Computed values

vitreous InGaZnO4, reaction Ga-O + NH3 → Ga-NH2 + H-O of one molecule with one Ga-O bond, at the transition state, for one typical 1.84 Å Ga–O bond, with the attacked Ga bonded to 4 O and the leaving O to 2 Ga and 1 Zn at 115° and 122° to the bond by r2SCAN+rVV10 (remark: a learned potential made the glass; other bonds change too; the attacked bond doesn't fully break) → QTAIM charge of the attacked Ga center 1.91 e, QTAIM charge of the leaving O atom -1.30 e, partial charge (Bader) on the molecule's N -1.38 e, Bader effective charge of the H atom that undergoes transfer 0.57 e